First-principles data

formula & symmetry & system & functional & remark & surface energy [J/m2] \\
\hline
Ga4SbP3 & I-42m & (110) surface & r2SCAN+rVV10 & - & 0.90 \\
Pr5Si4 & P41212 & (110) surface & r²SCAN & - & 1.01 \\
SrBe$_8$Cd$_7$Si$_{16}$As$_{32}$ & I$\bar{4}$ & (121) surface & r²SCAN & may be polar & 0.75 \\
Ba$_2$MgMoO$_6$ & Fm$\bar{3}$m & (100) surface & r2SCAN+U & - & 1.17 \\
MoAl4 & Cm & (11-1) surface & r²SCAN & - & 1.57 \\
LaNi4Cu & P-6m2 & (20-21) surface & r²SCAN & - & 1.77 \\
YScS$_2$ & R$\bar{3}$m & (10$\bar{1}$4) surface & r²SCAN & - & 0.62 \\
Zr4PdGa & P4/mcc & (211) surface & r²SCAN & - & 1.73 \\
Heusler Cu2ZrAl & Fm-3m & (211) surface & r²SCAN & - & 1.87 \\
Sc$_2$CuSb$_4$ & P$\bar{4}$m2 & (110) surface & r²SCAN & - & 0.66 \\
Y$_5$HfN$_6$ & C2/m & (10$\bar{1}$) surface & r²SCAN & - & 1.22 \\
MgZnS$_2$ & P$\bar{4}$m2 & (100) surface & r²SCAN & - & 0.60 \\
Fe$_2$GaAl & Pmmm & (110) surface & r²SCAN & - & 1.73 \\
Nb3Mo & Pm-3n & (221) surface & r²SCAN & - & 2.46 \\
Sr$_7$MgTa$_{16}$O$_{48}$ & Cm & (021) surface & r²SCAN & - & 1.25 \\
Ti$_6$HgBi & Pm$\bar{3}$ & (201) surface & r²SCAN & - & 1.65 \\
Cu$_2$MgIn$_2$S$_5$ & Cm & (010) surface & r2SCAN+rVV10 & - & 0.71 \\
V$_3$AsO & Cmcm & (010) surface & r²SCAN & - & 1.59 \\
CdIn$_4$Sb$_4$Se & R3m & (10$\bar{1}$1) surface & r2SCAN+rVV10 & - & 0.64 \\
ErNb2Fe9 & R-3m & (01-12) surface & r²SCAN & - & 2.39 \\
Ti$_2$ZnN MAX phase & - & (20$\bar{2}$1) surface & PBEsol & - & 2.00 \\
Y2PdZn16 & R3m & (10-11) surface & r²SCAN & - & 1.26 \\
ScNi2Ge & Fm-3m & (331) surface, no spin & r²SCAN & - & 1.45 \\
Pd$_5$B & P2$_1$/c & (11$\bar{1}$) surface & r²SCAN & - & 1.62 \\
B2 YZn & - & (001) surface & r2SCAN+rVV10 & - & 1.57 \\
La$_4$Sn$_5$Si$_2$ & P2/m & (100) surface & r²SCAN & - & 0.64 \\
Co$_2$Ir & Cm & (111) surface & r2SCAN+rVV10 & - & 2.71 \\
Zr$_3$Bi & I$\bar{4}$ & (101) surface & r²SCAN & - & 1.34 \\
Ga$_2$Sn$_2$O$_7$ & C2/c & (11$\bar{1}$) surface & r²SCAN & - & 1.04 \\
Ra$_{12}$CaAu$_7$ & R$\bar{3}$ & (13$\bar{4}$1) surface & r²SCAN & - & 0.40 \\
Mg$_2$Ge$_2$As$_3$P & C2 & (31$\bar{1}$) surface & r²SCAN & may be polar & 0.79 \\
CeAsS & Pnma & (100) surface & r2SCAN+rVV10 & - & 0.70 \\